Simulation summary

[r²SCAN] FrClF4 in Immm: formation energy per atom = -1.53 eV/atom
[r²SCAN+U] monoclinic Sr2CeTaO6 in P2_1/c, No. 14: electric field gradient (EFG) V_zz at strontium nuclei = -5.25 ×10²¹ V/m², η_Q(Sr) = 0.22, absolute value of eQV_zz/h at the strontium nucleus = 38.7 MHz, frequency of the uppermost Sr NQR line = 6.43 MHz, electric field gradient (EFG) V_zz at tantalum nuclei = 4.88 ×10²¹ V/m², η_Q(Ta) = 0.72
[r²SCAN] rhombohedral Sr3Ag2Al7 in R-3m, No. 166: reflectance at 450 nm = 58 %, reflectance at 550 nm = 60 %, reflectance at 633 nm = 61 %, reflectance at 650 nm = 62 %
[r²SCAN] tetragonal palladium sulfide (PdS) in P4_2/mmc, No. 131: plasma frequency = 0.42 eV, RMS Fermi velocity = 1.48 ×10⁵ m/s, resistivity–mean free path product (ρλ) = 481 ×10⁻¹⁶ Ω m², minimum unscreened plasma frequency = 0.40 eV, plasma frequency along the direction where it is highest = 0.44 eV, ρλ along the most favorable axis = 418 ×10⁻¹⁶ Ω m²